r²SCAN predicts that TiCuZnSn (#47) has a K_0 of 117 GPa.
r²SCAN predicts that Zr6MnAl2 (#189) has a largest sphere-integrated spin magnetisation of 2.85 μ_B.
r²SCAN predicts that Hf2SbAs (#194) has a magnitude of C_Q(Sb) of 34.4 MHz, a frequency of the uppermost Sb NQR line of 10.3 MHz, an arsenic electric field gradient (V_zz) of 1.35 ×10²¹ V/m², an As quadrupolar asymmetry parameter η_Q of 0.00, a magnitude of C_Q(As) of 10.2 MHz and a frequency of the uppermost As NQR line of 5.09 MHz.
HSE06 gives MgCoF6 (#163) a theoretical E_g (direct) of 3.54 eV.
r²SCAN gives Ba11In6O3 (#140) a Ba 5p PDOS per atom integrated over occupied states of 5.9, a centre of gravity of the occupied Ba 5p states with respect to the Fermi energy of -14.02 eV, an In 5s PDOS per atom integrated over occupied states of 1.5, a centre of gravity of the occupied In 5s states with respect to the Fermi energy of -4.94 eV, an In 5p PDOS per atom integrated over occupied states of 2.9 and a centre of gravity of the occupied In 5p states with respect to the Fermi energy of -0.86 eV.
r2SCAN+U gives RbPaVO4 (#74) a V-site μ_spin magnitude (incl. SOC) of 2.25 μ_B.
r²SCAN predicts that HfZrNb4 (F-43m) has a free-carrier plasma energy without interband screening of 4.48 eV, a lowest plasmon energy of 12.42 eV, a solar-weighted absorptance of an optically thick sample of 35 %, a light transmittance τ_v of a 10 nm layer of 12 % and a mean imaginary part of the interband dielectric function from 800 to 2500 nm of 41.
r2SCAN+rVV10 gives NaTlAg2Te2 (#164) a CBM effective mass of 0.11 m_e.
r²SCAN predicts that Y3AsSe2 (Immm) has a free-carrier plasma energy without interband screening of 5.10 eV, a minimum Drude plasma frequency over polarization directions of 4.54 eV, a lowest plasmon energy of 2.00 eV, a width Δ(ħω) of the transparency band above the plasmon of 0.21 eV, a plasmonic quality factor −ε_1/ε_2 at 633 nm of 0.24 and a solar-weighted absorptance of an optically thick sample of 46 %.
r²SCAN gives SrIr2InSn (#129) an average volume per atom of 22.2 Å3/atom.
r²SCAN predicts that RuCuGa2 (#123) has an interband contribution to ε_2 at 0.5 eV of 9.6, an interband contribution to ε_2 at 0.75 eV of 18, an interband contribution to ε_2 at 1 eV of 16, an interband contribution to ε_2 at 1.25 eV of 19, an interband contribution to ε_2 at 1.5 eV of 31 and an interband contribution to ε_2 at 2 eV of 17.
r²SCAN gives BaAuInGe2 (I4mm) a λ_dip (reflectance) of 430 nm and a reflectivity at the dip of 45 %.